{"formula": "monoclinic HfO2", "sg": "P21/c", "case": "La on Hf's site next to S on O's site, charge +1, on the O site with 3 Hf at 2.04 to 2.14 Å", "xc": "r2SCAN", "remark": "such values missed their lab check, which had only other elements; the frozen core may make Hf's shifts 10 to 20% too large", "initial-state Hf 4f binding-energy shift from the perfect crystal (one atom 2.6 Å from the defect's centre, the lower in value of 2 sorts there) [eV]": 0.21, "initial-state Hf 4f binding-energy shift from the perfect crystal (one atom 2.6 Å from the defect's centre, the higher in value of 2 sorts there) [eV]": 0.38, "initial-state Hf 4f binding-energy shift from the perfect crystal (one atom 3.9 Å from the defect's centre) [eV]": 0.37, "initial-state Hf 4f binding-energy shift from the perfect crystal (one atom 4.3 Å from the defect's centre) [eV]": 0.39}